Simulation summary

Formula  System  Functional  Remark  Result
loss of one H atom from adsorbed Ir(CH2CHCH2)(CO)3 to the Ir(111) surface, leaving Ir(CH2CCH2)(CO)3* and H*, at a NH precoverage of 5.6 per nm²  slab area 1.61 × 10⁻¹⁴ cm² per cell  r²SCAN+rVV10//rev-vdW-DF2  the same calculation in rev-vdW-DF2 missed its lab check on clean surfaces' barriers; the layer has a lower arrangement that the search missed; the layer rearranges into a higher form than its reference, and a lower one may exist; the search may have missed a lower arrangement of the layer  transition-state energy referenced to the vapour-phase reactant -3.23 eV; TS energy shift, covered minus clean surface, gas-referenced 0.93 eV
reaction SiH3N(CH3)2* → N(CH3)2* + SiH3* on Co/Si-terminated CoSi(100) precovered with 1.9 (EtCp) per nm²  slab area 1.56 × 10⁻¹⁴ cm² per cell  optB88-vdW//rev-vdW-DF2  the same calculation in rev-vdW-DF2 missed its lab check on clean surfaces' barriers; only an estimate, as no saddle converged  transition-state energy referenced to the vapour-phase reactant -0.63 eV